First-principles data

Al2Zr5Te2 (space group Cmce, #64) by r2SCAN meta-GGA => shear modulus 50.5 GPa, Young's modulus 131 GPa, Poisson ratio 0.29, density 6.44 g/cm³, hydrostatic bulk modulus 105 GPa, universal anisotropy index 0.75
KLaTiO4 (space group P4/nmm) by r2SCAN meta-GGA => shear modulus 48.9 GPa, Young's modulus 127 GPa, Poisson ratio 0.29, density 4.85 g/cm³, hydrostatic bulk modulus 101 GPa, universal anisotropy index 0.81
Pt4RuW (space group C2/m, #12) by r2SCAN meta-GGA => shear modulus 134 GPa, Young's modulus 350 GPa, Poisson ratio 0.30, density 19.8 g/cm³, hydrostatic bulk modulus 296 GPa, universal anisotropy index 0.39
Pt5ZnBi (space group P4/mmm) by r2SCAN meta-GGA => shear modulus 58.5 GPa, Young's modulus 158 GPa, Poisson ratio 0.35, density 17.1 g/cm³, hydrostatic bulk modulus 179 GPa, universal anisotropy index 0.43
Ta2ZrSi (space group Cmcm, #63) by r2SCAN meta-GGA => shear modulus 90.5 GPa, Young's modulus 232 GPa, Poisson ratio 0.28, density 11 g/cm³, hydrostatic bulk modulus 177 GPa, universal anisotropy index 0.19
VTiGeC (space group P6_3mc, #186) by r2SCAN meta-GGA => shear modulus 112 GPa, Young's modulus 278 GPa, Poisson ratio 0.24, density 6.10 g/cm³, hydrostatic bulk modulus 177 GPa, universal anisotropy index 0.27
GaAuLa2 (space group Amm2, #38) by r2SCAN meta-GGA => shear modulus 14.4 GPa, Young's modulus 39.9 GPa, Poisson ratio 0.38, density 8.08 g/cm³, hydrostatic bulk modulus 56.7 GPa, universal anisotropy index 3.0
Al2Ba3P4 (space group Pnma, #62) by r2SCAN+rVV10 => shear modulus 27.3 GPa, Young's modulus 68.6 GPa, Poisson ratio 0.26, density 4.03 g/cm³, hydrostatic bulk modulus 47.2 GPa, universal anisotropy index 0.06 [experiment: Al2Ba3P4 (orthorhombic): density 4.042 g/cm³ (200 K, X-ray density)]
copper(II) selenite (CuSeO3) (space group P2_1/c, #14) by r2SCAN meta-GGA => shear modulus 26.3 GPa, Young's modulus 66.2 GPa, Poisson ratio 0.26, density 4.68 g/cm³, hydrostatic bulk modulus 44.4 GPa, universal anisotropy index 0.42
L12 InLa3 by r2SCAN meta-GGA => shear modulus 23.3 GPa, Young's modulus 57.6 GPa, Poisson ratio 0.24, density 6.73 g/cm³, hydrostatic bulk modulus 36.3 GPa, universal anisotropy index 0.14
IrNiSbO6 (space group P4_2nm, #102) by r2SCAN+U => shear modulus 103 GPa, Young's modulus 267 GPa, Poisson ratio 0.29, density 7.97 g/cm³, hydrostatic bulk modulus 212 GPa, universal anisotropy index 1.5
LaRu2GeC (space group Cmcm) by r2SCAN meta-GGA => shear modulus 66.2 GPa, Young's modulus 175 GPa, Poisson ratio 0.32, density 8.50 g/cm³, hydrostatic bulk modulus 163 GPa, universal anisotropy index 0.49